Calculated properties

GaP (gallium phosphide), Sb substituting for Ga, charge +2, atom: P with 3 Ga at 2.41 Å and 1 Sb at 2.49 Å, 2.5 Å from the defect by r2SCAN meta-GGA -> QTAIM atomic charge of P in the ground state -0.69 e, P Bader charge variation ΔQ with respect to the perfect lattice 0.11 e
pristine InP(110), surface P atom (bonded to 3 In, and to N of the adsorbate; 0.3 Å below the adsorbate-free surface's top heavy atom) beside reacted Sn(NMe2)4 (split into C6H18N3Sn (on In) and C2H6N (on P)), coverage 0.68 per nm² by r²SCAN on r²SCAN+rVV10 geometries (remark: other products may be lower) -> atoms-in-molecules (AIM) charge on P in the ground state 0.10 e, QTAIM charge of P in the presence of the core hole, including the hole's charge -0.12 e
clean (0001)-oriented α-Al$_{2}$O$_{3}$ surface, P atom (bonded to 3 Cl, and to Al of the surface) of intact adsorbed PCl3, coverage 0.73 per nm² by r²SCAN on r²SCAN+rVV10 geometries (remark: at best metastable, as a reacted form is lower; less sure, as electrons probably drifted into a level that the hole pulls down) -> QTAIM charge of P in the presence of the core hole, including the hole's charge 0.77 e, ΔN$_{Bader}$ of the adsorbate (core-hole state minus ground state, overestimates charge transfer) 0.32